r²SCAN predicts that Sc5Fe2Au in I4/mcm has a mean spins by Hirshfeld partitioning (Fe) of 2.05 μB.